Simulation summary

TiO₂ (titanium dioxide) (No. 60)
functional: hybrid DFT (HSE06)
magnetic moment: 0.00 μ_B/atom

Ga₅O₁₂Tl₃ (No. 4)
functional: DFT (r2SCAN)
magnetic moment: 0.00 μ_B/atom

Cs₂Ge₂Ir₈MgSc₅ (No. 139)
functional: r2SCAN+rVV10
magnetic moment: 0.00 μ_B/atom

BaSi2B2O8 (Pnma)
functional: DFT (r2SCAN)
magnetic moment: 0.00 μ_B/atom

AlBiNaReRu₂Ti₃ (No. 119)
functional: DFT (r2SCAN)
magnetic moment: 0.00 μ_B/atom

Co₈Mn (No. 139)
functional: DFT (r2SCAN)
magnetic moment: 2.00 μ_B/atom

GeNb₂ (No. 140)
functional: DFT (r2SCAN)
magnetic moment: 0.00 μ_B/atom

B₁₆IO₄₈Rh₁₅ (No. 2)
functional: B3LYP
magnetic moment: 0.00 μ_B/atom

Ca3Hf2O7 (Cmc21)
functional: DFT (r2SCAN)
magnetic moment: 0.00 μ_B/atom

Hf₇O₁₆Sn (No. 1)
functional: DFT (r2SCAN)
magnetic moment: 0.00 μ_B/atom

Ca2GeSe4 (Pnma)
functional: r2SCAN+rVV10
magnetic moment: 0.00 μ_B/atom

CuLiSe₄Y₂ (No. 14)
functional: DFT (r2SCAN)
magnetic moment: 0.00 μ_B/atom